{"formula": "amorphous InGaZnO4", "case": "O atom (neighbours Ga at 1.95 Å (which has 4 O), Zn at 2.11 Å (4 O), Zn at 2.17 Å (5 O), In at 2.20 Å (5 O); 2.24 Å from the defect) at an O vacancy (charge +2; the missing O was bonded to 1 In, 1 Ga and 2 Zn; nearest metals Zn at 1.9 Å, Ga at 2.4 Å, Zn at 2.5 Å, In at 2.6 Å and Ga at 3.4 Å)", "xc": "r2SCAN with half a core hole", "remark": "such values missed their lab check; a learned potential made the glass; includes a lasting rearrangement of the glass", "chemical shift of the O K absorption edge onset vs. the same atom with the defect absent [eV]": 0.31, "change in oxygen K-edge X-ray absorption centroid energy from that of the same atom without the defect [eV]": -0.42}
{"formula": "amorphous In-Zn oxide (In:Zn = 1:3)", "case": "O atom (neighbours Zn at 1.93 Å (which has 4 O), Zn at 1.98 Å (4 O), Zn at 2.05 Å (4 O), In at 2.22 Å (6 O); 2.14 Å from the defect) at an O vacancy (charge +2; the missing O was bonded to 3 In and 1 Zn; nearest metals Zn at 1.7 Å, In at 2.6 Å, In at 2.7 Å, In at 2.8 Å and Zn at 3.2 Å)", "xc": "r2SCAN with a full core hole", "remark": "such values missed their lab check; a learned potential made the glass; includes a lasting rearrangement of the glass", "chemical shift of the O K absorption edge onset vs. the same atom with the defect absent [eV]": -0.22, "change in oxygen K-edge X-ray absorption centroid energy from that of the same atom without the defect [eV]": 0.33}
{"formula": "non-crystalline In–Ga–Zn oxide with [In]:[Ga]:[Zn] = 5:1:6", "case": "O atom (of a hydroxyl; neighbours Zn at 2.01 Å (which has 4 O), In at 2.17 Å (5 O), Zn at 2.32 Å (5 O); H at 0.990 Å; 0.99 Å from the defect) at interstitial H (charge +1; as a hydroxyl; nearest metals Zn at 2.4 Å, Zn at 2.4 Å, In at 2.5 Å, Zn at 2.8 Å and In at 2.9 Å)", "xc": "r2SCAN with half a core hole", "remark": "such values missed their lab check; a learned potential made the glass", "chemical shift of the O K absorption edge onset vs. the same atom with the defect absent [eV]": 2.11, "change in oxygen K-edge X-ray absorption centroid energy from that of the same atom without the defect [eV]": 2.04}